DFT results

When monoclinic Ag2AuF6Na3 (space group C2/m, no. 12) is calculated with rev-vdW-DF2, the volume per atom is 15.6 Å3/atom. When rhombohedral BiGeTe3 (space group R-3, no. 148) is calculated with HSE06+D3(BJ), the volume per atom is 31.2 Å3/atom. When rhombohedral In7N3Sb4 (space group R3, no. 146) (at 6 GPa) is calculated with r²SCAN, the volume per atom is 22.9 Å3/atom. When monoclinic Li2STe3Tl2 (space group C2, no. 5) is calculated with MACE-MPA-0 (machine-learned potential), the volume per atom is 31.6 Å3/atom.